DFT results

We ran DFT (r2SCAN) on TaHfMg (Cmme) and found that its bare Drude plasma energy is 4.46 eV, its lowest of the three principal unscreened plasma energies is 2.50 eV, its first (lowest) plasmon energy is 18.24 eV, its negative of the ratio of the real to the imaginary part of the permittivity at 633 nm is 0.35, its solar absorptance at zero transmittance is 34 % and its visible light transmittance of a 10 nm film is 24 %.
When CuRh3Ni4 (I4/mmm) is calculated with DFT (r2SCAN), the bare Drude plasma energy is 4.99 eV, the lowest of the three principal unscreened plasma energies is 3.99 eV, the negative of the ratio of the real to the imaginary part of the permittivity at 633 nm is 0.64, the solar absorptance at zero transmittance is 25 %, the visible light transmittance of a 10 nm film is 15 % and the spectral extent of optical hyperbolicity is 0.00 eV.
We ran DFT (r2SCAN) on Mg3Ca2Ba (P4/mmm) and found that its bare Drude plasma energy is 4.14 eV, its lowest of the three principal unscreened plasma energies is 3.53 eV, its first (lowest) plasmon energy is 9.00 eV, its negative of the ratio of the real to the imaginary part of the permittivity at 633 nm is 0.53, its solar absorptance at zero transmittance is 33 % and its visible light transmittance of a 10 nm film is 38 %.
We ran DFT (r2SCAN) on ZnBiBa2O5 (Cmc2_1) and found that its bare Drude plasma energy is 1.36 eV, its lowest of the three principal unscreened plasma energies is 0.35 eV, its first (lowest) plasmon energy is 0.98 eV, its threshold photon energy ħω_ib for interband absorption is 2.37 eV, its photon-energy span of the clear window above the plasmon is 1.39 eV and its solar absorptance at zero transmittance is 84 %.